With DFT-r2SCAN, we obtain for SiLiTiOx glass (Si:Li:Ti = 78:16:6) (remark: a learned potential made the glass) a static dielectric constant of 5.26.
Calculations on HfSrOx glass (Hf:Sr = 72:28) with r²SCAN+rVV10 (remark: a learned potential made the glass) yield a density of 7.865 g/cm³, a Young's modulus of 105 GPa, a mean coordination of the cations of 6.41, a mean bond length of 2.253 Å and a formation energy of -3.63 eV/atom.
With DFT-HSE06, we obtain for Ge–Si–Te–Se glass (30 at.% Ge, 20 at.% Si, 19 at.% Te and 31 at.% Se) (remark: a learned potential made the glass) a calculated gap without tail states of 1.80 eV.
With DFT-r2SCAN, we obtain for amorphous Si72H28 at 2.260 g/cm³ (remark: a learned potential made the glass) a static dielectric constant of 15.1.
With DFT-r2SCAN, we obtain for hafnium silicon oxide glass (Si/(Hf+Si) = 0.34) (remark: a learned potential made the glass) a static dielectric constant of 12.0.
With r²SCAN with HSE06's shift, we obtain for amorphous Si6Ge5Se79Te10 (remark: a learned potential made the glass) a refractive index at 1550 nm of 2.705.
Calculations on Sc-Hf-Zr-O-N glass (cation ratio Sc:Hf:Zr = 37:35:28, N/(N+O) = 0.12) with r²SCAN with HSE06's shift (remark: a learned potential made the glass) yield a calculated Tauc gap of 4.16 eV and a refractive index at 633 nm of 2.227.
With r²SCAN+rVV10, we obtain for amorphous Hf53Al37Nb10 oxide (remark: a learned potential made the glass) a density of 7.027 g/cm³, a Young's modulus of 145 GPa, a mean coordination of the cations of 5.71, a mean bond length of 2.005 Å and a formation energy of -3.46 eV/atom.
With r²SCAN+rVV10, we obtain for SnZnGeOx glass (Sn:Zn:Ge = 67:19:14) (remark: a learned potential made the glass) a density of 6.138 g/cm³, a Young's modulus of 112 GPa, a mean coordination of the cations of 5.42, a mean bond length of 2.027 Å and a formation energy of -1.72 eV/atom.
With r²SCAN+rVV10, we obtain for NbAlLaSiOx glass (Nb:Al:La:Si = 48:37:8:7) (remark: a learned potential made the glass) a density of 4.179 g/cm³, a Young's modulus of 88.7 GPa, a mean coordination of the cations of 5.25, a mean bond length of 1.959 Å and a formation energy of -3.04 eV/atom.
Calculations on ZrTiSiYOx glass (Zr:Ti:Si:Y = 49:26:18:7) with DFT-r2SCAN (remark: a learned potential made the glass) yield a static dielectric constant of 18.3.
With r²SCAN with HSE06's shift, we obtain for Ge–As–Se–S glass (48 at.% Ge, 5 at.% As, 22 at.% Se and 25 at.% S) (remark: a learned potential made the glass; this method failed a lab check: Tauc gap, between like materials) a calculated Tauc gap of 0.965 eV.
With r²SCAN+rVV10, we obtain for NbBaOx glass (Nb:Ba = 72:28) (remark: a learned potential made the glass) a density of 4.693 g/cm³, a Young's modulus of 53.0 GPa, a mean coordination of the cations of 6.18, a mean bond length of 2.269 Å and a formation energy of -3.02 eV/atom.
Calculations on amorphous Ta90Hf10 oxide with r²SCAN with HSE06's shift (remark: a learned potential made the glass) yield a calculated Tauc gap of 4.72 eV and a refractive index at 633 nm of 2.089.
With DFT-r2SCAN, we obtain for B0.529C0.114N0.357:H glass (30 at.% H, 2.038 g/cc) (remark: a learned potential made the glass) a static dielectric constant of 6.11.
Calculations on AlTaNbOx glass (Al:Ta:Nb = 54:30:16) with DFT-r2SCAN (remark: a learned potential made the glass) yield a static dielectric constant of 12.3.